{"formula": "MgCd3S2Se2", "sg": "R3m", "xc": "r2SCAN", "enthalpy of formation [eV per atom]": -0.9}
{"formula": "orthorhombic LaGaO3", "case": "(001)-plane biaxial strain: -0.75%", "xc": "r2SCAN", "theoretical energy band gap [eV]": 4.4, "lab value": "unstrained LaGaO3 (orthorhombic perovskite, Pnma): band gap = 4.4 eV"}
{"formula": "monoclinic RbK3Tl2I6", "sg": "C2", "xc": "r2SCAN", "remark": "doubtful", "conduction-band effective mass [m_e]": 0.50}
{"formula": "zinc blende CuO", "case": "ε = +2.4% along [110], all other strain components zero", "xc": "LDA", "lowest ω_opt(Γ) (< 0 if imaginary) [cm⁻¹]": 359.9}
{"formula": "orthorhombic Cs2SnBrCl3I2", "sg": "Fmm2", "xc": "r2SCAN", "theoretical energy band gap [eV]": 1.5}
{"formula": "tetragonal Mg2AuAlTe4", "sg": "I-42m", "xc": "PBEsol+D3(BJ)", "mean atomic volume [Å³/atom]": 30}
{"formula": "B3 BeSe", "case": "(111)-plane biaxial strain: -1.2%", "xc": "evGW0@r2SCAN", "theoretical Eg (direct) [eV]": 6.153, "lab value": "unstrained BeSe (zincblende, F-43m): smallest direct gap = 5.5 eV (direct gap at zone centre)"}
{"formula": "tetragonal Rb2SeO2F4", "sg": "I4/m", "case": "lattice parameters set to Rb2TeO2F4 values", "xc": "MS-PBEl", "theoretical energy band gap [eV]": 3.4}